Calculated properties

Compound  Case  Functional  Result
the second transition state in the aqueous cleavage of the B-O bond of BF2-OSi(OH)3 (a cluster model of borosilicate glass) by HF2⁻ with NH4⁺  3 further explicit waters, etchant at 1 mol/L, its parts already together, associative path; at this point: H transfer  B3LYP-D4/C-PCM  B-O distance (bond to the leaving group) 1.544 Å; magnitude of the imaginary frequency 104 cm-1
second intermediate in the aqueous cleavage of the B-O bond of B(OH)2-OPO(OH)2 (a cluster model of borophosphosilicate glass) by H3PO4  3 further explicit waters, etchant at 1 mol/L, associative path; at this point: adduct  B3LYP-D4/C-PCM  B-O distance (bond to the leaving group) 1.517 Å